DFT results

r2SCAN+rVV10 run on Ba2SrTe3 (space group Immm) finished: EFG tensor eigenvalue V_zz for Ba = -0.87 ×10²¹ V/m², η_Q(Ba) = 0.88, absolute value of the nuclear quadrupole coupling constant of barium = 4.97 MHz, highest ν_NQR(Ba) = 2.78 MHz, EFG tensor eigenvalue V_zz for Sr = 1.45 ×10²¹ V/m², η_Q(Sr) = 0.49
r2SCAN+U shifted to the HSE06 gap run on InSnMoO6 (space group P42nm) finished: n_o(589 nm) = 2.38, n (E ∥ c, λ = 589 nm) = 2.47
r2SCAN+rVV10 run on CoPdTe₄ (space group P2/m, #10) finished: C44 = 37.0 GPa, C55 = 21.5 GPa, C66 = 23.6 GPa, C15 = 1.2 GPa, C25 = -10.0 GPa, C35 = 13.9 GPa
r2SCAN+rVV10 run on Ba₂Ag₄SnBi₃ (space group P4̄m2, #115) finished: imaginary dielectric function ε_2 (interband only) at 0.5 eV = 59, imaginary dielectric function ε_2 (interband only) at 0.75 eV = 23, imaginary dielectric function ε_2 (interband only) at 1 eV = 14, imaginary dielectric function ε_2 (interband only) at 1.25 eV = 10, imaginary dielectric function ε_2 (interband only) at 1.5 eV = 7.7, imaginary dielectric function ε_2 (interband only) at 2 eV = 13
r²SCAN run on ScZr₅ (space group P6̄2m, #189) finished: C11 = 154 GPa, C12 = 50.3 GPa, C13 = 56.4 GPa, C33 = 158 GPa, C44 = 40.2 GPa
r2SCAN+rVV10 run on Mo2TeSe3 (space group Pm) finished: 4d orbital population per Mo atom (occupied states) = 5.2, mean energy of the filled molybdenum 4d states measured from the Fermi level = -2.98 eV, 5s orbital population per Te atom (occupied states) = 1.8, mean energy of the filled tellurium 5s states measured from the Fermi level = -11.42 eV, 5p orbital population per Te atom (occupied states) = 4.1, mean energy of the filled tellurium 5p states measured from the Fermi level = -3.02 eV
r²SCAN run on Ca₃MgU₂N₆ (space group C2/m, #12) finished: m*_DOS (electrons) = 1.3 mₑ, effective density of states for electrons at T = 300 K = 3.6e+19 cm^-3, E(next same-spin CB) − E(lowest CB) = 0.15 eV, hole DOS effective mass = 19 mₑ, effective density of states in the valence band at 300 K = 2.1e+21 cm^-3, valence-band separation E_v1 − E_v2 within the VBM spin channel = 0.09 eV
r²SCAN run on Co₅Si (space group Cmmm, #65) finished: d_NN(Co–Si) = 2.37 Å, closest Co–Co contact distance = 2.38 Å
r2SCAN shifted to the HSE06 gap run on NaScCr₂O₈·2H₂O (space group C2/c, #15) finished: zero-frequency electronic refractive index = 1.97, electronic contribution to the dielectric constant = 3.88, 589 nm refractive index = 2.05, optical birefringence (λ → ∞) = 0.105, birefringence Δn at 589 nm = 0.114, V_d = 17
r²SCAN run on Hf3Ir2AuAl3 (space group P-62m) finished: 3p orbital population per Al atom (occupied states) = 2.4, mean energy of the filled aluminum 3p states measured from the Fermi level = -3.64 eV
r²SCAN run on RhPd₉Pt₂ (space group P4/mmm, #123) finished: site-projected magnetic moment of Rh = 1.27 Bohr magnetons, site-projected magnetic moment of Pt = 0.37 Bohr magnetons
r2SCAN+rVV10 run on FrSrSb (space group P4/nmm, #129) finished: electron effective mass in the ab plane = 0.20 mₑ, c-axis electron effective mass = 0.23 mₑ
r²SCAN run on NbMn₄Ga (space group F4̄3m, #216) finished: intensity reflection coefficient at 450 nm = 57 %, intensity reflection coefficient at 550 nm = 61 %, intensity reflection coefficient at 633 nm = 64 %, intensity reflection coefficient at 650 nm = 65 %
r²SCAN run on magnesium hexafluorogermanate (MgGeF₆) (space group R3̄, #148) finished: bulk/shear modulus ratio = 0.77, P-wave velocity V_P = 4.77 km s⁻¹, shear wave velocity = 3.29 km s⁻¹, average sound velocity = 3.58 km s⁻¹, Debye temperature = 467 K, amorphous limit of the lattice thermal conductivity = 1.2 W m-1 K-1
r²SCAN run on YMg2Pd (space group Cmcm) finished: intraband plasma frequency = 3.62 eV, v_F,rms = 4.51 ×10⁵ m/s, resistivity–mean free path product (ρλ) = 18.7 ×10⁻¹⁶ Ω m², minimum plasma energy ħω_p = 2.81 eV, ħω_p (max) = 4.38 eV, product of bulk resistivity and mean free path (ρ_0λ) along the optimal axis = 13.2 ×10⁻¹⁶ Ω m²
r²SCAN run on SrCu₃O₄ (space group Pm3̄n, #223) finished: hull distance = 69 meV/atom, E_coh = 4.39 eV/atom, ρ_calc = 6.24 g/cm³